Formula, Space group, Functional, Elastic constant C44 [GPa], Poisson's ratio (Hill average), Longitudinal speed of sound in a polycrystal [km/s], Transverse speed of sound in a polycrystal [km/s], Elastic Debye temperature [K]
W2V4C5Si, P3m1, PET-OMat-S (machine-learned potential), 137.4, 0.272, 7.422, 4.151, 630.1